DFT results

low-cristobalite SiO2(101) (single-silanol coverage: 4.9 nm⁻²), band of the Mo-O stretch of O bonded to Mo (one mode per cell) at the reacting site after the step O-MoOCl3* + H2S → O-MoOCl2(SH)* + HCl (earlier: MoOCl4 binds at O-H and loses Cl as HCl), cell area 1.6 nm² by rev-vdW-DF2 (remark: not checked against measurements; the product may have lower forms) → infrared intensity I⊥ (per cell, field perpendicular to the surface plane) 4.7 km/mol
Si(111), with one OH on each top Si atom, band of the bend of OH bonded to Si (mixed with the Si-O stretch of OH bonded to Si; motion of the slab's own bonds; 5 modes per cell) at the reacting site after the step O-H* + HfCl4 → O-HfCl3* + HCl, 1.2 nm² cell by rev-vdW-DF2 (remark: not checked against measurements; an idealized termination; the product may have lower forms) → infrared intensity I⊥ (per cell, field perpendicular to the surface plane) 27 km/mol